Computed values

HSE06-D3//r²SCAN+rVV10 gives acetylacetone (enol) adsorbed on bare monoclinic ZrO2(-111) (molecularly adsorbed at 0.75 per nm²) (remark: at best metastable, as a reacted form is lower in r2SCAN+rVV10) an adsorption energy (negative if bound) of -1.88 eV.
optB88-vdW//rev-vdW-DF2 gives the reaction CH3C(O)2CHC(CH3)O* → CH3C(O)2CHC(CH2)O* + H* on Ru(10-11) (remark: not checked against measurements) a reaction energy with each species adsorbed separately of -0.45 eV.
PBEsol ΔSCF on HSE06 geometries gives a Si atom (bonded to 1 O at 1.62 Å, 2 N at 1.75 to 1.76 Å and 1 Si at 2.32 Å; 1.4 Å from the defect's centre; 2.0 Å into the amorphous SiO2 from the interface at the Si face (0001) of 4H-SiC) at an O vacancy (charge 0; 3.0 Å into the amorphous SiO2 from the interface at the Si face (0001) of 4H-SiC) in a stack of SiO2 (nitrided) on SiC (4H polytype, polar planes) (remark: atoms' shifts narrowly missed their lab check; one small model of the interface; the frozen core made Si's shifts 12% too large in test molecules) a Si 2p core-level shift relative to the same atom in the defect-free structure of -0.82 eV, an initial-state Si 2p binding energy shift relative to the same atom in the defect-free structure of -0.48 eV and a core-hole screening contribution to the Si 2p shift with respect to the same atom in the absence of the defect of -0.34 eV.
harmonic transition-state theory on r²SCAN+rVV10//rev-vdW-DF2 predicts that the reaction MoBr4* → MoBr3* + Br* on Mo(110) (remark: the same calculation in rev-vdW-DF2 missed its lab check on barriers; the path may rise further; it probably has a faster way to split; only an estimate, as no saddle converged; a reactant or product has no intact minimum; further bonds break past the saddle) has a log10 of the rate constant of the forward reaction in s⁻¹ at 200 °C of 12.1, a log10 of the rate constant of the forward reaction in s⁻¹ at 300 °C of 12.1, a log10 of the rate constant of the forward reaction in s⁻¹ at 400 °C of 12.1 and a reactive sticking coefficient at 300 °C (log10) of 0.0.
r²SCAN+rVV10 predicts that a substrate-free film of 3 cation layers cut parallel to (0001) from a wurtzite-type AlN crystal (P63mc) (2×2 cell, with 1 × (N³⁻ added on the positive face and N³⁻ taken off on the negative face) per 33 Å² cell) (remark: not checked against measurements; unsure, as the film's gap is nearly or fully closed in r2SCAN+rVV10; rough) has an E(triplet) − E(singlet) of 0.5 eV.
rev-vdW-DF2 predicts that CHC adlayer on the Rh(111) surface (1.01 nm² of surface per periodic cell) has a mean reaction energy per adsorbate for forming the adlayer from CH4(g) and H2(g), at 1.0 nm⁻² of 2.44 eV, a mean reaction energy per adsorbate for forming the adlayer from CH4(g) and H2(g), at 2.0 nm⁻² of 2.47 eV and a mean reaction energy per adsorbate for forming the adlayer from CH4(g) and H2(g), at 3.0 nm⁻² of 2.48 eV.
HSE06 gives an O vacancy near the interface of amorphous HfO2 on amorphous Al2O3 (0.9 Å into the amorphous Al2O3 from interface 1, total charge 0, reaction: the O vacancy + H2 → 2 H on its cations) (remark: one path at one site in one model; not checked against measurements) an Ea,fwd of 0.24 eV.
ωB97M-V//ωB97X-D3(BJ) gives gaseous RhOF⁻ (quartet, anion of: fluorooxorhodium) (remark: the doublet is spin-contaminated, so the true gap may differ much) a ΔE_elec (doublet − quartet) of 0.32 eV.
LAK ΔSCF on r²SCAN geometries predicts that an In atom (neighbours O at 2.05, 2.13, 2.16, 2.17 and 2.31 Å; nearest metal Ga at 3.10 Å; 2.26 Å from the defect) at an O vacancy (charge +2; the missing O was bonded to 2 In and 2 Ga; nearest metals In at 2.3 Å, Ga at 2.5 Å, In at 2.6 Å, Ga at 3.0 Å and Ga at 3.3 Å) in amorphous InGaZnO4 of low density (5.53 g/cm³) (remark: not checked against measurements; a learned potential made the glass; without the cell's charged background, about 0.2 eV higher per unit of positive charge) has an In 3d BE shift vs. mean In BE of the defect-free film of 0.53 eV.
PBEsol ΔSCF on r²SCAN+rVV10 geometries gives a C atom (in C6H16NSi; bonded to 3 H and C; one of 4 alike) of reacted SiH3(NiPr2) (split into C6H16NSi (on Si) and H (on Si)) on bare Si(100), with buckled dimers (p(2×2)) (coverage 0.85 per nm²) (remark: its lab check passed, but had no case like this; other products may be lower) an EB(C 1s) (adsorbate-free surface E_vac = 0, calibrated to one experimental line) of 290.41 eV.
r2SCAN gives tetragonal Mo5Si3 a lattice parameter a of 9.641 Å and a c of 4.894 Å. In the lab, it shows a = 9.642, c = 4.905 Å (W5Si3 type).
r²SCAN+rVV10 with HSE06 band edges predicts that Ni(W) in tungstenite (WS2) (#194) (remark: a lower state may be missing; such peaks were too low in GaN; this method missed its lab check on levels) has a luminescence band maximum for radiative capture of an electron by the defect with charge 0 of 0.82 eV.